First-principles data

r2SCAN gives RhIrPt6 [C2/m] a N(EF) of 1.31 per eV per atom.

r2SCAN predicts that Mn3Rh4Cu [Pmmm] has a N_3d(EF) of Mn in states/(eV·Mn atom) of 0.65, a N_4d(EF) of Rh in states/(eV·Rh atom) of 1.19 and a N_3d(EF) of Cu in states/(eV·Cu atom) of 0.62.

r2SCAN+rVV10 gives triclinic C9H10CuN6O [P-1] an energy above hull (E_hull) of 276 meV per atom, a cohesive energy of the solid of 4.77 eV per atom and a calculated density of 1.83 g/cm3.

r2SCAN predicts that cubic MnFeSb [F-43m] has a real part of the dielectric function at 633 nm of 5.3 and an imaginary permittivity ε″ at 633 nm of 13.

r2SCAN+rVV10 gives rhombohedral Cs2TlCl3 [R-3c] a volume of 37.6 Å³ per atom.

r2SCAN gives Nb8W [I4/mmm] an ε″ (interband, 0.5 eV) of 59, an ε″ (interband, 0.75 eV) of 18, an ε″ (interband, 1 eV) of 12, an ε″ (interband, 1.25 eV) of 13, an ε″ (interband, 1.5 eV) of 16 and an ε″ (interband, 2 eV) of 21.

r2SCAN gives rhombohedral Ag12GaAl6 [R-3] an ε″ (interband, 0.5 eV) of 144, an ε″ (interband, 0.75 eV) of 63, an ε″ (interband, 1 eV) of 38, an ε″ (interband, 1.25 eV) of 28, an ε″ (interband, 1.5 eV) of 23 and an ε″ (interband, 2 eV) of 17.

r2SCAN predicts that monoclinic YCu11Ga [C2/m] has a computed energy gap of 0.00 eV.